Lu3RhZn2N (space group Fd-3m)
functional: DFT (PBEsol)
net moment: 0.00 μB/atom

ordered CsTe0.5Se1.5 (space group P2_13)
functional: r2SCAN+rVV10
net moment: 0.00 μB/atom

CuNiP2O7 (space group C2)
functional: r2SCAN+U
calculated band gap: 1.93 eV

Ga1 Ni6 Si1 (space group P4/mmm)
functional: DFT (r2SCAN)
volume: 10.7 Å³/atom

Y2TeSe (space group R-3m)
functional: r2SCAN+rVV10
shear modulus: 33 GPa
Young's modulus: 86 GPa

MgZn2Be3S6 (space group Pna21)
functional: hybrid DFT (HSE06)
calculated band gap: 4.77 eV

SnSi9 (space group C2/m), (13-2) surface
functional: DFT (r2SCAN)
surface energy: 1.32 J/m2

(0001) Ga2 Li3 N3 surface (space group R-3m)
functional: DFT (r2SCAN)
ionization energy: 3.22 eV

beryllium polonide (BePo) (space group P6_3mc), (10-10) facet
functional: r2SCAN+rVV10
semilocal electron affinity: 2.73 eV
semilocal ionisation energy: 4.79 eV

C3 Ga1 N1 Si3 (space group C222_1)
functional: DFT (r2SCAN)
volume: 10.5 Å³/atom

N1 Rh2 Y4 (space group P4/mmm)
functional: DFT (r2SCAN)
volume: 20.0 Å³/atom

Br3 Mg1 Zr1 (space group C2/m)
functional: DFT (r2SCAN)
largest atomic moment: 0.29 μB
magnetisation: 0.00 T
lead of parallel spins over the best other order: -11 meV per magnetic atom

beta-KrF2 (space group P42/mnm)
functional: r2SCAN+rVV10
density-of-states mass of the electrons: 8.34 mₑ
density-of-states mass of the holes: 2.41 mₑ
electrons' least distance to the next band, among the states near their edge: 0.00 eV
electron mass in the lightest direction: 0.85 mₑ
electron mass in the heaviest direction: 11.7 mₑ
distance from the electrons' edge to the other spin's: 0.00 eV

Cu3 Hg1 I1 Se48 Ti24 (space group Pm)
functional: r2SCAN+rVV10
exfoliation energy: 6.5 meV/Å²

Mn3Co (space group P4/mmm)
functional: DFT (r2SCAN)
net moment: 1.18 μB/atom

calcium uranate (CaUO4) (space group R-3m), (01-12) facet
functional: DFT (r2SCAN)
surface energy: 0.73 J/m2

Ca11 Na1 Sb6 (space group P4/nmm)
functional: r2SCAN+rVV10
bulk modulus: 35 GPa

Al16 Li16 S2 Se37 Zn8 (space group P1)
functional: r2SCAN+rVV10
volume: 22.7 Å³/atom

Ag1 Ca2 Si2 (space group C2/m)
functional: DFT (r2SCAN)
volume: 22.1 Å³/atom

Na2Ti4O9 (space group P21/m)
functional: DFT (r2SCAN)
volume: 12.6 Å³/atom

BaTiP2 (space group R-3m)
functional: DFT (r2SCAN)
energy of formation: -1.09 eV/atom

Nb3 Ru8 Sn5 Sr2 (space group I4/mmm)
functional: r2SCAN+rVV10
shear modulus: 55 GPa
Young's modulus: 140 GPa

Al4 Ba3 O9 (space group P6_322)
functional: hybrid DFT (HSE06)
calculated band gap: 5.07 eV

BaLuYSn2Se (space group Pmmn), (001) surface
functional: r2SCAN+rVV10
work function: 1.64 eV